| compound | space group | system | functional | result | lab value |
|---|---|---|---|---|---|
| monoclinic ScB<sub>3</sub>S<sub>6</sub> | #14 | - | r2SCAN+rVV10 | density 2.60 g/cm³; energy above competing phases 15 meV/atom; cohesive energy 5.06 eV/atom | - |
| Nb3V2O8 | P-1 | - | DFT-r2SCAN | density 5.83 g/cm³; energy above competing phases 62 meV/atom; cohesive energy 6.56 eV/atom | - |
| cubic WMo | #227 | - | DFT-r2SCAN | density 14.72 g/cm³; energy above competing phases 7 meV/atom; cohesive energy 6.80 eV/atom; states at Fermi level 0.51 per eV per atom | - |
| orthorhombic V<sub>2</sub>O<sub>3</sub> | #60 | - | r2SCAN+U | density 5.06 g/cm³; energy above competing phases 45 meV/atom | V2O3 (corundum, R-3c): density 4.87 g/cm³ (given as specific gravity) |
| rhombohedral Co<sub>3</sub>CuBeSi<sub>3</sub> | #146 | - | DFT-r2SCAN | density 6.60 g/cm³; energy above competing phases 97 meV/atom; cohesive energy 4.79 eV/atom; states at Fermi level 0.19 per eV per atom | - |
| rhombohedral Hf<sub>3</sub>WN<sub>6</sub> | #148 | no spin | DFT-r2SCAN | density 10.89 g/cm³; cohesive energy 7.05 eV/atom | - |
| SrBS3 | C2/c | no spin | DFT-r2SCAN | density 2.61 g/cm³; cohesive energy 4.59 eV/atom | - |
| ScGaO | Pc | - | DFT-r2SCAN | density 5.14 g/cm³; energy above competing phases 91 meV/atom; cohesive energy 5.52 eV/atom; states at Fermi level 0.12 per eV per atom | - |
| hexagonal YGa<sub>3</sub>N<sub>4</sub> | #186 | - | DFT-r2SCAN | density 5.69 g/cm³; energy above competing phases 149 meV/atom; cohesive energy 4.80 eV/atom | - |
| orthorhombic SrV<sub>3</sub>NSe<sub>4</sub> | #59 | - | DFT-r2SCAN | density 5.22 g/cm³; energy above competing phases 84 meV/atom; cohesive energy 4.71 eV/atom | - |
| monoclinic MnGeSi<sub>2</sub>N<sub>5</sub> | #11 | - | r2SCAN+rVV10 | density 4.22 g/cm³; energy above competing phases 48 meV/atom; cohesive energy 5.43 eV/atom | - |
| tetragonal LaAuS | #142 | - | r2SCAN+rVV10 | density 8.82 g/cm³; energy above competing phases 33 meV/atom; cohesive energy 5.42 eV/atom; states at Fermi level 0.21 per eV per atom | - |
| hexagonal CoS | #186 | - | DFT-r2SCAN | density 4.22 g/cm³; energy above competing phases 23 meV/atom; cohesive energy 4.33 eV/atom | CoS (P63/mmc): cohesive energy 805 kJ/mol (heats of formation); CoS (phase not stated): density 5.45 g/cm³ (described as amorphous powder) |
| monoclinic Cr<sub>6</sub>C | #12 | - | DFT-r2SCAN | density 6.62 g/cm³; energy above competing phases 38 meV/atom; cohesive energy 4.04 eV/atom; states at Fermi level 0.11 per eV per atom | - |
| orthorhombic Mg<sub>2</sub>CrBi | #63 | - | r2SCAN+rVV10 | density 5.98 g/cm³; energy above competing phases 73 meV/atom; cohesive energy 2.60 eV/atom; states at Fermi level 0.23 per eV per atom | - |
| Ni2Pt3 | Immm | - | DFT-r2SCAN | density 17.11 g/cm³; energy above competing phases 25 meV/atom; cohesive energy 5.37 eV/atom; states at Fermi level 0.87 per eV per atom | - |
| Zn3GaN3 | R3m | - | DFT-r2SCAN | density 6.30 g/cm³; energy above competing phases 47 meV/atom; cohesive energy 3.25 eV/atom | - |
| SrZnO | Pbcm | - | DFT-r2SCAN | density 5.66 g/cm³; energy above competing phases 58 meV/atom; cohesive energy 3.97 eV/atom; states at Fermi level 0.09 per eV per atom | - |
| hexagonal KSnSb | #186 | - | DFT-r2SCAN | density 4.21 g/cm³; energy above competing phases -43 meV/atom | - |
| monoclinic Cu<sub>2</sub>HfO<sub>3</sub> | #12 | - | DFT-r2SCAN | density 7.44 g/cm³; energy above competing phases 161 meV/atom; cohesive energy 5.78 eV/atom | - |
| La3LuO6 | C2/m | - | DFT-r2SCAN | density 7.18 g/cm³; energy above competing phases 50 meV/atom; cohesive energy 7.00 eV/atom | - |
| monoclinic Li<sub>3</sub>Fe<sub>2</sub>O<sub>5</sub> | #15 | - | r2SCAN+U | density 4.15 g/cm³; energy above competing phases 30 meV/atom | - |
| monoclinic AuSnBO<sub>4</sub> | #14 | - | r2SCAN+rVV10 | density 8.21 g/cm³; energy above competing phases 99 meV/atom; cohesive energy 5.25 eV/atom | - |
| CuWO3 | C2/m | - | DFT-r2SCAN | density 7.59 g/cm³; energy above competing phases 242 meV/atom; cohesive energy 5.69 eV/atom | - |
| trigonal Mn<sub>2</sub>Au<sub>3</sub>Sb<sub>3</sub> | #144 | - | r2SCAN+rVV10 | density 9.45 g/cm³; energy above competing phases 47 meV/atom; cohesive energy 3.50 eV/atom; states at Fermi level 0.28 per eV per atom | - |
| triclinic Cu<sub>5</sub>InTe<sub>4</sub> | #1 | - | r2SCAN+rVV10 | density 6.74 g/cm³; energy above competing phases 26 meV/atom; cohesive energy 3.48 eV/atom; states at Fermi level 0.07 per eV per atom | - |
| SrW2O7 | P1 | - | DFT-r2SCAN | density 6.60 g/cm³; energy above competing phases 48 meV/atom; cohesive energy 6.37 eV/atom | - |
| triclinic CuCoIn<sub>2</sub>Se<sub>5</sub> | #1 | - | r2SCAN+rVV10 | density 5.97 g/cm³; energy above competing phases 38 meV/atom; cohesive energy 3.59 eV/atom; states at Fermi level 0.13 per eV per atom | - |
| K2TlInO4 | R-3m | - | DFT-r2SCAN | density 6.35 g/cm³; energy above competing phases 9 meV/atom; cohesive energy 3.67 eV/atom | - |
| SrCu3O4 | Pmmm | - | r2SCAN+U | density 5.99 g/cm³; energy above competing phases 49 meV/atom | - |
| hexagonal GaSn<sub>4</sub>Sb | #186 | - | r2SCAN+rVV10 | density 5.62 g/cm³; energy above competing phases 52 meV/atom; cohesive energy 3.30 eV/atom; states at Fermi level 0.03 per eV per atom | - |
| orthorhombic CuPd<sub>2</sub>F<sub>6</sub> | #61 | - | r2SCAN+rVV10 | density 6.16 g/cm³; energy above competing phases 8 meV/atom; cohesive energy 3.60 eV/atom | - |